Calculated properties

compound	space group	case	theory	electronic DOS in a window of about ±0.4 eV centered on the Fermi energy [states/eV per atom]
Zr₄SnC₂Sb	P6̄m2	neutral zirconium vacancy (site 2 of 2), supercell of 32 atoms	r2SCAN+SOC	0.408
BaIr2BP	I4mm	-	DFT-HSE06	0.195
LiBa2PtO6	Fm-3m	neutral Li vacancy, 40-atom cell	DFT-r2SCAN	0.739
La₅In₂As	I4/mcm	neutral antisite arsenic on the indium sublattice, supercell of 32 atoms	DFT-PBEsol	0.989